DFT results

r²SCAN run on TiPdPtGa (F-43m, cubic) finished: Ti 3d projected DOS at the Fermi level (states/eV per Ti atom) = 1.45, Pd 4d projected DOS at the Fermi level (states/eV per Pd atom) = 0.47, Pt 5d projected DOS at the Fermi level (states/eV per Pt atom) = 0.37, Ga 4s projected DOS at the Fermi level (states/eV per Ga atom) = 0.041, Ga 4p projected DOS at the Fermi level (states/eV per Ga atom) = 0.39
r²SCAN run on La2AgZn4In3 (P-4m2, tetragonal) finished: avg. Bader vol. (La) = 24.7 Å3, avg. Bader vol. (Ag) = 23.3 Å3, avg. Bader vol. (Zn) = 18.9 Å3, avg. Bader vol. (In) = 25.2 Å3